Al4B2N2AsP3 in P1, #1 was studied in DFT (PBEsol) (remark: doubtful: the gap is so narrow that the bands may be inverted), where its harmonic mean of the directional hole effective masses equals 0.379 m_e.
Within optB88-vdW, Al5P2AsSb2 in Imm2, #44 is found to have a harmonic mean of the directional hole effective masses of 0.322 m_e.
A 2D form of HfSSe in C2/m, #12 (thickness of 5 layers) was studied in rVV10, where its harmonic mean of the directional hole effective masses equals 0.199 m_e.
Within revTPSS, Pb5SSe2Te2 in C2/m, #12 is found to have a harmonic mean of the directional hole effective masses of 0.157 m_e.
Within DFT (PBEsol), BeHgS2 in R3m is found to have a harmonic mean of the directional hole effective masses of 0.338 m_e, a G_Hill of 28.41 GPa, an aggregate Young's modulus Y (VRH) of 75.08 GPa, a C11 of 94.71 GPa and a C12 of 43.29 GPa.
Within SOGGA, Sn6Pb2Se7S in Cm, #8 is found to have a harmonic mean of the directional hole effective masses of 0.124 m_e.
Within HSEsol, ordered FrBr0.8I0.2 in Immm, #71 (remark: doubtful) is found to have a harmonic mean of the directional hole effective masses of 1.276 m_e.
Within DFT (r2SCAN), ScGa4YN6 in C2/m, #12 (remark: doubtful) is found to have a harmonic mean of the directional hole effective masses of 0.454 m_e.